Simulation summary

tungsten oxide (WO₃) in #14, Na at an interstitial site, Δμ at the growth limit of lowest defect ΔHf; r2SCAN with HSE06 band edges; defect formation energy at mid-gap: -1.18 eV